DFT results

Within HSE06, O interstitial near the o-HfO2(100)/a-SiO2 interface (0.1 Å into the orthorhombic HfO2 from interface 1, bonded to 4 Hf at charge +1, bonded to 3 Hf at charge -2) (remark: one site in one model; a metastable level; the defect moves or rebonds away from this site; its depth differs with its charge; this method missed its lab check; includes rebonding) is found to have a vertical level for charge -1 → 0 above the VBM of orthorhombic HfO2 of 0.16 eV, a structural relaxation energy after vertical charging, q = -1 to q = 0 of 3.27 eV and a mass-weighted structural difference between the equilibrium geometries in charge states 0 and -1 of 16.4 amu^½ Å.